At the DFT (r2SCAN) level, Fe3Al (space group I4/mmm) shows a wavelength (dip in reflectance) of 450 nm and a reflectance (dip in reflectance) of 51 %.

At the DFT (r2SCAN) level, TiTaB (space group Cmcm) shows a wavelength (dip in reflectance) of 440 nm and a reflectance (dip in reflectance) of 45 %.

At the DFT (r2SCAN) level, Y8CuSe7 (space group Fm-3m) shows a wavelength (dip in reflectance) of 390 nm and a reflectance (dip in reflectance) of 15 %.

According to DFT (r2SCAN), LaScTiIr2 (space group I-4m2) has a wavelength (dip in reflectance) of 470 nm and a reflectance (dip in reflectance) of 44 %.